Computed values

Formula & Space group & Method & Result \\
\hline
AgBi2O3F & P21/m & hybrid DFT (HSE06) & calculated smallest direct band-gap energy Eg,dir 2.88 eV; calculated SOC-corrected band gap 2.30 eV; calculated direct band gap with SOC 2.65 eV \\
IOF3 & P212121 & GW (G₀W₀@r²SCAN) & calculated smallest direct band-gap energy Eg,dir 6.40 eV; QP weight at the VBM 0.79; QP weight at the CBM 0.82; calculated SOC-corrected band gap 6.02 eV; calculated direct band gap with SOC 6.08 eV \\